Computed values

At the DFT-r2SCAN level, monoclinic Na2Ca3PaS6 (C2/m, no. 12) shows an E_f of -2.1 eV/atom.